Calculated properties

Calculations on ScInO$_3$ [R$\bar{3}$, rhombohedral] with RPBE yield a conduction-band effective mass of 0.48 m_0. Calculations on YInAl$_{10}$N$_{12}$ [P$\bar{1}$, triclinic] with BLYP yield a conduction-band effective mass of 0.51 m_0.